GFN1-xTB (tight binding) run on GeCSn6 (#35) finished: lowest ω_opt(Γ) (< 0 if imaginary) = -358.4 1/cm
r²SCAN run on GaZn3Zr2 (#69) finished: lattice constant a = 6.488 Å, length of lattice vector b = 8.543 Å, c = 14.78 Å, ρ = 7.268 g/cc, mean NN distance = 2.620 Å